Computed values

Fe3Co2Ni in P4mm by HISS -> calculated energy gap 0.00 eV
V-Cr-Mo-Al compound V3CrMoAl in I4/mmm, #139 by hybrid DFT (HSE06) -> calculated energy gap 0.00 eV
Au-Ag compound Au5Ag in P-62m, #189 by hybrid DFT (HSE06) -> calculated energy gap 0.00 eV
Sr-Ag compound Sr2Ag in C2/m, #12, (0 0 1) surface plane, 15.0 Å film by hybrid DFT (HSE06) -> calculated energy gap 0.00 eV
W2MoGe3Si3 in I4mm, #107 by hybrid DFT (HSE06) -> calculated energy gap 0.00 eV
rubidium lithium zinc selenide (RbLiZnSe2) in I-4m2, #119 by hybrid DFT (HSE06) -> calculated energy gap 2.88 eV
ordered ZrS1.75Se0.25 in Cm, #8 by HSE06+D3 -> calculated energy gap 1.68 eV
CsCl-type ScIr, (1 1 0) surface plane, 13.5 Å film by DFT (r2SCAN) -> calculated energy gap 0.00 eV